1. WTiP2 [P-3m1], (11-20) surface plane, 11.2 Å thick film: r²SCAN computed energy band gap 0.00 eV
2. Ni5Mg [Cmmm], (100) surface plane, 10.7 Å thick film: WC computed energy band gap 0.00 eV
3. Al4FeLa [Pmma], (001) surface plane, 20.7 Å thick film: HSE computed energy band gap 0.00 eV
4. Cu3TlSe2 [C2/m]: HISS+SOC computed energy band gap 1.01 eV
5. MoVSi2Ge2 [Aem2]: r²SCAN computed energy band gap 0.00 eV
6. Al6CuNiPt2 [P3m1], (11-20) surface plane, 8.3 Å thick film: HSE computed energy band gap 0.00 eV
7. Pd7V5 [C2/m], (100) surface plane, 12.2 Å thick film: optB88-vdW computed energy band gap 0.00 eV
8. ordered Sr2PtCd3Al0.5Ga3.5 [I-42m]: HSE computed energy band gap 0.00 eV
9. ZrMgSb, slab cut parallel to the (100) plane, thickness: approx. 11 Å, indexing: ordered cell, substitution: Cd for outermost Mg: HSEsol computed energy band gap 0.00 eV
10. Zn2Cd2SSeTe2 [P-4]: MN15 computed energy band gap 2.77 eV
11. ordered Cd0.25Zn0.75S0.5Se0.5 [Cm], (010) surface plane, 9.9 Å thick film: HSE computed energy band gap 2.85 eV
12. Ir2Sr2Ba2O9 [P-3m1]: GGA-PBEsol computed energy band gap 0.00 eV